Simulation summary

Compound  Space group  Case  Method  Result
ZrOsAs  P31m  -  MS-PBEl  D(E) averaged from about 0.4 eV below to about 0.4 eV above E_F 0.474 states/eV per atom
NbMo7  P4/mmm  vanadium incorporated on the niobium sublattice, 1 out of 4  mTASK  D(E) averaged from about 0.4 eV below to about 0.4 eV above E_F 0.468 states/eV per atom
La2Pt3Sn  P63/mmc  -  TM  D(E) averaged from about 0.4 eV below to about 0.4 eV above E_F 0.707 states/eV per atom
Nb2RuIr9  P4/mmm  neutral Ru vacancy, 48-atom cell  r2SCAN  D(E) averaged from about 0.4 eV below to about 0.4 eV above E_F 0.655 states/eV per atom
NbCrPt6  P4/mmm  V_Nb^0 defect, 32-site supercell  r2SCAN  D(E) averaged from about 0.4 eV below to about 0.4 eV above E_F 0.888 states/eV per atom; spin polarisation near the Fermi level 37.55 %; largest single-site spin moment (m_max) 3.479 μB
Hf2ZrNb2S10  P3m1  Ta substituting for Nb (site 1 of 2), 1 in 6  r2SCAN  D(E) averaged from about 0.4 eV below to about 0.4 eV above E_F 0.304 states/eV per atom
YAg6Al4  P-6m2  Zn substituting for Ag (4-fold site), 1 in 18  HSE06  D(E) averaged from about 0.4 eV below to about 0.4 eV above E_F 0.260 states/eV per atom
UOs3B2  P6/mmm  -  PBEsol  D(E) averaged from about 0.4 eV below to about 0.4 eV above E_F 0.786 states/eV per atom; spin polarisation near the Fermi level 23.27 %; largest single-site spin moment (m_max) 1.138 μB
Ti3Ir2NiInAl2  Amm2  Ni_Ir^0 defect, 27-site supercell  BLYP  D(E) averaged from about 0.4 eV below to about 0.4 eV above E_F 0.534 states/eV per atom
Sn2S3Te  P1  neutral Te vacancy (site 2 of 2), 24-atom cell  rVV10  D(E) averaged from about 0.4 eV below to about 0.4 eV above E_F 0.231 states/eV per atom
YSc5Ga2O2  Amm2  -  TASK  D(E) averaged from about 0.4 eV below to about 0.4 eV above E_F 0.605 states/eV per atom
Ca2Zn2In  P4/mbm  Pb_In defect, 1 out of 6  r²SCAN+SOC  D(E) averaged from about 0.4 eV below to about 0.4 eV above E_F 0.545 states/eV per atom